Simulation summary

CaFeP in P4/nmm was studied in DFT (r2SCAN), where its Curie point Tc equals 620 K, its Dsw equals 92 meV Å² and its magnetic exchange stiffness (Aex) equals 2.1 pJ/m.